First-principles data

* MnFe4Si3 in #229: DFT-r2SCAN ρ 7.25 g/cm^3, decomposition energy (negative if stable) 44 meV per atom, cohesion energy 4.73 eV per atom, DOS at the Fermi level 0.27 per eV per atom